Q: What does MACE-MPA-0 (machine-learned potential) give for Co2Ru3Mo3 [Pmm2]?
A: The GH is 78.26 GPa, the E_Hill is 213.1 GPa, the Poisson's ratio (Voigt–Reuss–Hill average) is 0.362, the longitudinal acoustic velocity (polycrystalline average) is 5.832 km/s, the polycrystalline transverse sound velocity is 2.715 km/s and the elastic Debye temperature θD is 378.9 K.

Task: estimate the r2SCAN result for NbSr2N3 [C2/c].
Answer: harmonic average of the effective mass of holes over crystal directions 1.967 m_0

Task: estimate the rVV10 result for CrCa2O3Br [P4/nmm] (remark: not the ground state; without LO-TO splitting).
Answer: highest phonon wavenumber at q = 0 (without LO–TO splitting) 690 1/cm

Q: What does r2SCAN give for Cd2GeSe4 [P1]?
A: The mass per unit volume is 5.163 g/cm³, the mean nearest-neighbour (NN) spacing is 2.450 Å, the lattice parameter a is 6.935 Å, the b-axis lattice constant is 6.941 Å and the c is 8.487 Å.

Task: estimate the PBEsol result for TaSc2C2 [C2/c].
Answer: volume 14.2 Å3/atom

Task: estimate the r2SCAN result for Ga4InP2As3 [Imm2].
Answer: harmonic average of the effective mass of holes over crystal directions 0.327 m_0

Task: estimate the r2SCAN result for Mg4Ir4Ga2SiGe [I4mm].
Answer: volume 17.1 Å3/atom

Q: What does r²SCAN+rVV10 give for molybdenum oxide dibromide (MoOBr2) [C2/m] ((100) plane strained biaxially by +2.4%)?
A: The average DOS within approximately ±0.2 eV of the Fermi level is 0.409 states/eV per atom, the strain-induced change in total energy is 20.15 meV atom⁻¹ and the average in-plane stress (tensile positive) is 6.008 GPa.

Task: estimate the GLLB-SC result for scheelite-type strontium molybdate(VI) [I4_1/a] (pressurized to 12 GPa).
Answer: CBM effective mass 3.51 m_0

Q: What does PBEsol give for NiZr3O [Cmcm] ((010) plane strained biaxially by +1.5%)?
A: The strain-induced change in total energy is 6.209 meV atom⁻¹ and the average in-plane stress (tensile positive) is 4.226 GPa.

Task: estimate the PBEsol result for Pb3CdSeTe3 [Cm] (at 6 GPa).
Answer: volume 27.6 Å3/atom

Task: estimate the HSE06 result for CuK5P2 [R-3m].
Answer: volume 29.4 Å3/atom